Simulation summary

formula; system; theory; remark; ε(+1/0) − E_VBM, 4H-SiC [eV]; +1/0 defect level measured down from the conduction-band bottom of 4H-SiC [eV]; thermodynamic transition level ε(+1/0) relative to the valence band maximum of amorphous SiO2 [eV]; trap depth below the conduction band of amorphous SiO2, +1/0 transition [eV]; ε(0/-1) − E_VBM, 4H-SiC [eV]; 0/-1 defect level measured down from the conduction-band bottom of 4H-SiC [eV]
C on Si's site near the interface of nitrided SiO2 on the polar faces of 4H-SiC; 3.9 Å into the 4H-SiC from interface 2, the C face, (000-1), of 4H-SiC against nitrided SiO2, at a site bonded to 4 C; hybrid DFT (HSE06); "one site in one model; one charge is only metastable; this method missed its lab check"; -0.28; 3.41; 2.04; 5.43; 3.71; -0.58